Formula & Symmetry & Functional & Remark & ΔH$_{mix}$ relative to BiNbTe$_{4}$ (Pmn21) and BiNbSe$_{4}$ (Pmn21) [meV per atom] \\
\hline
Bi1 Nb1 Se1 Te3 & No. 31 & DFT (LDA) & doubtful: it includes the strain energy of another functional's geometry & 9.763 \\